DFT results

[PBEsol] Si: the Si(001) surface with 1 C, 2 F and 1 H added, and 1 Si removed, structure 02d712: energy from the start = -6.71 eV